Simulation summary

Q: What does r2SCAN+rVV10 give for Cs2Ni2PdS4 (Fmmm)?
A: The S 3p orbital occupancy per atom is 4.7 and the occupied S 3p band centre relative to the VBM is -3.40 eV.

Q: What does r2SCAN give for LaCeSi3 (Cmcm)?
A: The La 5d orbital occupancy per atom is 2.3, the barycentre of the filled part of the La 5d band referenced to the Fermi energy is -2.47 eV, the La 4f orbital occupancy per atom is 0.2, the barycentre of the filled part of the La 4f band referenced to the Fermi energy is -1.50 eV, the Ce 5d orbital occupancy per atom is 2.4 and the barycentre of the filled part of the Ce 5d band referenced to the Fermi energy is -1.98 eV.